DFT results

Q: What does MS2 give for Ta2GaC MAX phase (space group P63/mmc)?
A: The density of states within about 0.2 eV of the Fermi level is 0.373 states/eV per atom.

Q: What does DFT (PBEsol) give for tetragonal Li3SbS4 (space group I4/mmm) (4.5 GPa)?
A: The volume is 16.0 Å³/atom.

Task: estimate the hybrid DFT (HSE06) result for ScInBr6 (space group Fm-3m).
Answer: volume 37.6 Å³/atom

Q: What does optB88-vdW give for tetragonal MgLaYAl (space group P42/mmc) (remark: doubtful: it includes the strain energy of another functional's geometry)?
A: The energy relative to the F-43m order is 14.77 meV/atom.

Task: estimate the SevenNet-l3i5 (machine-learned potential) result for trigonal NiAgB2F8 (space group P-3m1).
Answer: lowest optical phonon at the zone centre (negative if imaginary) -26.30 cm⁻¹

As measured, unstrained AgGaS2 (chalcopyrite, I-42d) has a bulk modulus of 67 GPa.
Q: What does DFT (PBEsol) give for AgGaS2 (space group P3m1) (on the lattice of AgAlS2)?
A: The bulk modulus is 96 GPa.

Task: estimate the MACE-MPA-0 (machine-learned potential) result for rhombohedral Ti2InN (space group R3m).
Answer: volume 14.6 Å³/atom

Q: What does MACE-MPA-0 (machine-learned potential) give for orthorhombic MgIn2Te4 (space group Ama2) (remark: without LO-TO splitting)?
A: The highest zone-center phonon is 250 cm-1.

Task: estimate the hybrid DFT (HSE06) result for hexagonal VCu3 (space group P63/mmc) (remark: not the ground state).
Answer: bulk modulus 114 GPa

Task: estimate the PBEsol+SOC result for tetragonal LaNd2SnO (space group P4/mmm) (under biaxial strain of -2% in the (001) plane) (remark: doubtful: the cells may be in different spin or electronic states, so their differences needn't come from the stated change).
Answer: density of states within about 0.2 eV of the Fermi level 2.464 states/eV per atom, largest spin moment on one atom 3.209 μB and largest orbital moment on one atom, in size 1.930 μB

Task: estimate the MEAM (force field) result for Co3Pd5 (space group P4/mmm).
Answer: shear modulus (Hill average) 105.7 GPa, Young's modulus (Hill average) 279.1 GPa, elastic constant C11 376.4 GPa, elastic constant C12 180.2 GPa, elastic constant C13 206.0 GPa and elastic constant C33 403.7 GPa

Q: What does hybrid DFT (HSE06) give for monoclinic Y3Ga2SiGe (space group Cm)?
A: The density of states within about 0.2 eV of the Fermi level is 0.368 states/eV per atom, the shear modulus (Hill average) is 54.73 GPa, the Young's modulus (Hill average) is 133.8 GPa, the Poisson's ratio (Hill average) is 0.223, the longitudinal speed of sound in a polycrystal is 5.281 km/s and the transverse speed of sound in a polycrystal is 3.154 km/s.